{"compound": "TaWN2", "space_group": "P4/mmm, #123", "system": "constrained to the TaNbN2 lattice", "method": "revTPSS", "average DOS within approximately ±0.2 eV of the Fermi level [states/eV per atom]": 0.543}